Formula; Symmetry; Case; Method; Remark; Result
the aqueous cleavage of the Si-N bond of Si(NH2)F2-NHSiH3 (a cluster model of silicon nitride) by H3PO4 with H3O⁺; -; 3 further explicit waters, etchant at 1 mol/L, its parts already together, associative path; ωB97M-V/C-PCM//B3LYP-D4; "this method missed its lab check; probably overstates the barrier, as another protonated group would leave first; ωB97M-V's Si-N barriers are far below those from measured etch rates"; "overall free-energy barrier ΔG‡ (25 °C, largest climb from the reactants or any earlier minimum) 51.4 kJ/mol; log10 k (Eyring, per bond, k in s⁻¹, 25 °C, 1 M preassociated etchant) 3.8"
amorphous 5:1:3 indium-gallium-zinc oxide; -; "O atom (bonded to 3 In and 1 Zn; 3.35 Å from the defect) at an O vacancy (charge +2; the missing O was bonded to 2 In and 2 Zn; nearest metals In at 2.1 Å, Zn at 2.4 Å, In at 2.5 Å, Zn at 2.7 Å and Zn at 2.9 Å)"; LAK on r²SCAN geometries; "such values missed their lab check; a learned potential made the glass; includes a lasting rearrangement of the glass"; oxygen-17 quadrupolar coupling C_Q -1.68 MHz
breaking of the Si–N bond in the SiCN model compound Si(CH3)3-NHSiH3 by the HO2⁻ ion (its O–O bond remaining unbroken) under aqueous conditions; -; 1 M etchant, +3 explicit H2O, direct reaction, no adduct formed; ωB97M-V/SMD//B3LYP-D4; this method missed its lab check; "G(reactant complex) − G(separated reactants) at 25 °C 25.3 kJ/mol; ΔG‡ relative to separated reactants (Si-O forming, Si-N breaking, H transfer, 25 °C) 81.7 kJ/mol; relative Gibbs energy of the post-reaction complex (25 °C, separated reactants as zero) -6.2 kJ/mol"
Os2Al3; I4/mmm; free-standing 1.1 nm thick (110) film, 5 atomic layers, 300 K, current along [1-10]; RPBE on rescaled r²SCAN geometries; not checked against measurements; "ballistic conductance per unit width for a Fermi level shift of -0.2 eV 7.55 G₀/nm; ballistic conductance per unit width for a Fermi level shift of -0.1 eV 8.61 G₀/nm; ballistic conductance per unit width for a Fermi level shift of +0.1 eV 6.67 G₀/nm; ballistic conductance per unit width for a Fermi level shift of +0.2 eV 5.63 G₀/nm"
monoclinic HfO2; P21/c; Ba on Hf's site next to interstitial Cu, charge +1, spin 1, about C1 symmetry, nucleus: Ba with 8 O at 2.38 to 3.25 Å, part of the defect, 3.16 Å from the atom with the most spin; hybrid DFT (HSE06); the isotropic part lacks core polarization; "isotropic ¹³⁷Ba hyperfine coupling a 44.0 MHz; anisotropic ¹³⁷Ba hyperfine parameter b (A∥ = a + 2b) 14.5 MHz"
reaction NiCp(NO)* → Ni(cyclo[CCHCHCHCH])(NO)* + H* on Ni/Si-terminated NiSi(111) precovered with 7.8 Ni per nm²; -; surface cell area 1.16 nm²; harmonic transition-state theory on optB88-vdW//rev-vdW-DF2; "the same calculation in rev-vdW-DF2 missed its lab check on clean surfaces' barriers; may be too fast, as any rise to the separated fragments isn't counted"; "decadic logarithm of the forward rate coefficient in s⁻¹ at 200 °C 5.0; decadic logarithm of the forward rate coefficient in s⁻¹ at 300 °C 6.3; decadic logarithm of the forward rate coefficient in s⁻¹ at 400 °C 7.2; log10 of the reaction probability per gas-surface collision at 300 °C 0.0"
wurtzite aluminium nitride; -; scandium–germanium complex (ScAl–GeAl), charge 0, spin 1/2, about C1 symmetry, nucleus: Al with 4 N at 1.88 to 1.90 Å, 5.23 Å from the atom with the most spin; DD-PBE0 on HSE06 geometries; "this charge is never the stable one; rough, as it's sensitive to the k-mesh; the isotropic part lacks core polarization"; "a_iso(²⁷Al) 17.4 MHz; b(²⁷Al) = (A∥ − A_iso)/2 0.66 MHz"
isolated Bi adatom at a close-packed step edge of Mo(110); -; -; transition-state theory on r²SCAN+rVV10; "this method missed its lab check on barriers; the slab's magnetism may be an artefact"; "k_hop,down per path (T = 25 °C) 0.020 s⁻¹; k_hop,down per path (T = 100 °C) 12 s⁻¹; k_hop,down per path (T = 250 °C) 17000 s⁻¹; k_hop,down per path (T = 400 °C) 970000 s⁻¹"